When the initial uptake of tricarbonyl(trimethylenemethane)ruthenium after the inhibitor benzaldehyde (100 Pa; a full layer wherever it stays) on pristine Ru(0001) compared to a-SiO2 with a surface OH density of 4.1 per nm² (precursor at 10 Pa) is calculated with transition-state theory on optB88-vdW//r²SCAN+rVV10 (no better than guessing on published processes) (remark: r2SCAN+rVV10 missed its lab check on sticking probabilities; first steps on ideal surfaces, not a film's selectivity; one patch of a glass that a learned potential made; the limits are for a further step that takes 1 s or no time; the reference surface relaxed to a lower form; the slab has a lower form; this approach missed its lab check on selectivity; uptake on Ru(0001) may be too high), the lower limit of log10 of the uptake rate on Ru(0001) over that on SiO2 (250 °C) is -8.8, the lower limit of log10 of the uptake rate on Ru(0001) over that on SiO2 (350 °C) is -7.3, the upper limit of log10 of the uptake rate on Ru(0001) over that on SiO2 (250 °C) is -6.5 and the upper limit of log10 of the uptake rate on Ru(0001) over that on SiO2 (350 °C) is -3.4.